Calculated properties

At the r2SCAN level, Pd5Ti3 in P4/mmm, tetragonal (under biaxial strain of +0.8% in the (110) plane) (remark: without LO-TO splitting) shows a highest phonon wavenumber at q = 0 (without LO–TO splitting) of 257 cm-1.

At the HSE06+D3(BJ) level, ordered In0.25Al0.75S in P6_3mc, hexagonal (remark: without LO-TO splitting) shows a highest phonon wavenumber at q = 0 (without LO–TO splitting) of 505 cm-1.

According to r2SCAN, AlFeCr2 in Pmmm, orthorhombic (under biaxial strain of +2.4% in the (001) plane) (remark: without LO-TO splitting) has a highest phonon wavenumber at q = 0 (without LO–TO splitting) of 387 cm-1.

At the r2SCAN+D3(BJ) level, Sn4HfS6Se4 in P3m1, trigonal ((0001)-plane biaxial strain: +1.5%, cell clamped out of plane) (remark: without LO-TO splitting) shows a highest phonon wavenumber at q = 0 (without LO–TO splitting) of 340 cm-1.

According to SevenNet-0 (machine-learned potential), Pd4Mo in R-3m, rhombohedral (under biaxial strain of -0.75% in the (0001) plane) (remark: without LO-TO splitting) has a highest phonon wavenumber at q = 0 (without LO–TO splitting) of 232 cm-1.

According to PET-OMat-S (machine-learned potential), Ag2V2C in R-3m, rhombohedral (remark: without LO-TO splitting) has a highest phonon wavenumber at q = 0 (without LO–TO splitting) of 691 cm-1.

At the HSE06 level, MnMo2V in F-43m, cubic (remark: without LO-TO splitting) shows a highest phonon wavenumber at q = 0 (without LO–TO splitting) of 278 cm-1.

According to HSE06, SnIn2STe2 in P3m1, trigonal (with the lattice vectors of In2GeSTe2) (remark: without LO-TO splitting) has a highest phonon wavenumber at q = 0 (without LO–TO splitting) of 191 cm-1.

At the HSE06 level, SnPb4Se3Te2 in R3m, rhombohedral (remark: without LO-TO splitting) shows a highest phonon wavenumber at q = 0 (without LO–TO splitting) of 149 cm-1.

According to rVV10, ZrS2Br2 in C2/m, monoclinic (under biaxial strain of +1% in the (001) plane) (remark: without LO-TO splitting) has a highest phonon wavenumber at q = 0 (without LO–TO splitting) of 515 cm-1.

At the PBEsol level, Mg2Cd4TeSSe4 in C2/m (-2.25% biaxial strain in the (001) plane) (remark: without LO-TO splitting) shows a highest phonon wavenumber at q = 0 (without LO–TO splitting) of 250 cm-1.

According to PET-OMAD-S (machine-learned potential), Si3CGe2 in I-4m2 (-1.2% uniaxial strain along [110]) (remark: without LO-TO splitting) has a highest phonon wavenumber at q = 0 (without LO–TO splitting) of 577 cm-1.

According to r2SCAN, ordered In0.25Al0.5Ga0.25P0.5Sb0.5 in Pm, monoclinic (with the lattice vectors of InAl2GaAs2Sb2) (remark: without LO-TO splitting) has a highest phonon wavenumber at q = 0 (without LO–TO splitting) of 401 cm-1.

At the HSE06 level, L12 Rh3Ta ([001] axis strained uniaxially by +2.4%) (remark: without LO-TO splitting) shows a highest phonon wavenumber at q = 0 (without LO–TO splitting) of 241 cm-1.

According to r2SCAN, AgAuNi2 in Fm-3m, cubic (with the lattice vectors of Ni2AuSn) (remark: without LO-TO splitting) has a highest phonon wavenumber at q = 0 (without LO–TO splitting) of 192 cm-1.

At the HSE06 level, ZnK2RbCsP2 in R3m, rhombohedral (remark: without LO-TO splitting) shows a highest phonon wavenumber at q = 0 (without LO–TO splitting) of 409 cm-1.

At the SevenNet-l3i5 (machine-learned potential) level, SnCeO4 in P4/mmm, tetragonal ((001)-plane biaxial strain: -4.5%, cell clamped out of plane) (remark: without LO-TO splitting) shows a highest phonon wavenumber at q = 0 (without LO–TO splitting) of 636 cm-1.

According to PBEsol, ordered Zn0.5Cd0.5Te in Pmc2_1, orthorhombic (remark: without LO-TO splitting) has a highest phonon wavenumber at q = 0 (without LO–TO splitting) of 179 cm-1.

At the PET-OMat-S (machine-learned potential) level, Cu2SiO3 in Imm2, orthorhombic (remark: without LO-TO splitting) shows a highest phonon wavenumber at q = 0 (without LO–TO splitting) of 922 cm-1.

According to MACE-MPA-0 (machine-learned potential), AlPdRh2 in P4/mmm, tetragonal (remark: without LO-TO splitting) has a highest phonon wavenumber at q = 0 (without LO–TO splitting) of 227 cm-1.

At the PBEsol level, V3TaSi2C2 in P3m1, trigonal (remark: without LO-TO splitting) shows a highest phonon wavenumber at q = 0 (without LO–TO splitting) of 682 cm-1.

At the PET-OMAD-S (machine-learned potential) level, PdAuSrSi2 in I-4m2, tetragonal (remark: without LO-TO splitting) shows a highest phonon wavenumber at q = 0 (without LO–TO splitting) of 346 cm-1.

According to r2SCAN, Cu3SeF2 in Immm, orthorhombic (with the lattice vectors of Ag3SeF2) (remark: without LO-TO splitting) has a highest phonon wavenumber at q = 0 (without LO–TO splitting) of 235 cm-1.

At the r2SCAN level, AgCd2Fe in P4/mmm, tetragonal (under biaxial strain of +1% in the (001) plane) (remark: doubtful: the differences between the cells may be largely numerical noise or rounding; without LO-TO splitting) shows a highest phonon wavenumber at q = 0 (without LO–TO splitting) of 189 cm-1.